monoclinic Pb4Te2Br3Cl (Cm, no. 8)
functional: MS-B86bl
remark: doubtful: it includes the strain energy of another functional's geometry
energy of mixing from Pb2TeBr2 and Pb2TeCl2 in the R-3m structure: -0.501 meV/atom